Computed values

According to LDA, YNiAl₂ (Cmcm, no. 63) has a formation energy of -0.68 eV atom⁻¹.